DFT results

NbC [Fm-3m], Ga migration by the vacancy mechanism, on Nb's site, paired with a vacancy of Nb
functional: r²SCAN
net atomic charge of Ga from Bader analysis, lowest-energy state: 1.44 e
m_Ga, lowest-energy state: 0 μ_B
defect-induced volume change upon relaxation, lowest-energy state: -4.0 Å^3
d_min(Ga-C) in the lowest-energy configuration: 2.13 angstrom

GaN, complex of beryllium incorporated on the gallium sublattice and a beryllium interstitial defect, in the q = +1 charge state
functional: r²SCAN
Bader charge on a single Ga atom at 3.2 Å from the defect centre: 1.59 e
Bader charge on a single Ga atom at 3.5 Å from the defect centre: 1.61 e
Ga Bader charge averaged over 2 atoms located 3.6 Å from the center of the defect: 1.62 e
Bader charge on a single N atom at 3.9 Å from the defect centre: -1.61 e
Bader charge on a single Ga atom at 4.7 Å from the defect centre: 1.62 e

GaP, phosphorus-site vacancy, charge +3, atom: Ga with 3 P at 2.29 Å, 2.9 Å from the defect
functional: r²SCAN
ground-state q_Bader(Ga): 0.74 e
shift in the QTAIM atomic charge of Ga from its value in the defect-free crystal: -0.06 e

Mo₃Si [#223], gallium incorporated on the molybdenum sublattice
functional: r²SCAN
partial charge on gallium from Bader analysis: 0.20 e
Ga magnetic moment: 0 μ_B
relaxation volume ΔV_rel: 0.7 Å^3
nearest Ga–Mo separation: 2.45 angstrom
nearest Ga–Si separation: 2.73 angstrom